Calculated properties

[r2SCAN] TiNbAl₆ [Cmmm] (remark: without LO-TO splitting): highest-frequency Γ mode without LO–TO splitting = 390 cm-1
[r2SCAN] orthorhombic perovskite sodium zinc fluoride, under biaxial strain of +1.5% in the (001) plane: total energy per atom referenced to zero strain = 1.842 meV per atom, mean in-plane stress σ_∥ (positive = tensile) = 1.891 GPa
[PBEsol] NaBiTe₂ [R3̄m]: energy relative to the P4/mmm phase = -116.5 meV per atom
[r2SCAN] Zr₂Ti₂Hf₃Si₅ [C2]: cell volume per atom = 17.6 A^3/atom
[PBEsol] ordered Ta₀.₅Nb₀.₅Co₂ [P6̄m2], ε_biax = +2% in the (0001) plane, all other strains zero (remark: doubtful): net magnetization = 0.31 Bohr magnetons per atom
[PBEsol] V₄C₃N [Pm3̄m]: minimum optical phonon frequency ω_min at the Γ point (imaginary modes negative) = 219.7 cm-1
[r2SCAN] YNbSe₆, two-dimensional crystal (remark: doubtful: it includes the strain energy of another functional's geometry): E_f = -0.97 eV per atom
[PBE] MgCdZnO₃ [Imm2] (remark: without LO-TO splitting): highest-frequency Γ mode without LO–TO splitting = 531 cm-1
[RPBE+U] HfSnO4 [R-3m]: cell volume per atom = 11.3 A^3/atom
[PBE+U] YFeGe2O7 [C2/m]: maximum local spin moment = 4.330 Bohr magnetons
[HSE06@PBE] Ge₂SbBiTe₅ [P3m1]: calculated bandgap = 0.66 eV
[PW91] TaZrSi₂ [R3̄m], under biaxial strain of +2% in the (0001) plane: DOS at E_F = 0.585 states/eV per atom, total energy per atom referenced to zero strain = 5.160 meV per atom, mean in-plane stress σ_∥ (positive = tensile) = 2.249 GPa